At the GGA-PBEsol level, SnGeSi10 (Cm) ((001) biaxial strain, ε∥ = +2.4%, ε⊥ = 0) (remark: doubtful: the gap is so narrow that the bands may be inverted) shows a directionally averaged hole effective mass (harmonic mean) of 0.181 mₑ.
According to GGA-PBE, AgF2H (R-3m) has a volume of 15.0 Å3/atom.
At the GGA-PBE level, HfSiC2 (P3m1) shows a directionally averaged hole effective mass (harmonic mean) of 0.500 mₑ.
At the GFN1-xTB (tight binding) level, In3Ga2P3As2 (Imm2) shows a B0 of 65 GPa.